DFT results

When an ultrathin sheet of thallium monoiodide is calculated with DFT-PBE, the IP is 5.34 eV.
We ran DFT-PBEsol on TiNbGe4 (titanium niobium germanide) in F222 (remark: doubtful: it includes the strain energy of another functional's geometry) and found that its ΔE_f is -0.45 eV atom⁻¹.
When gallium at the silicon position (site 4 of 4) in TiTaSi4 (titanium tantalum silicide) in C2 (1 in 20) is calculated with DFT-PBEsol (remark: doubtful: it includes the strain energy of another functional's geometry), the ΔE_sub is -0.10 eV.
When Mg6As2BiSb in Fmm2 is calculated with PBEsol+D3(BJ) (remark: doubtful: it includes the strain energy of another functional's geometry), the ΔE_f is -0.34 eV atom⁻¹.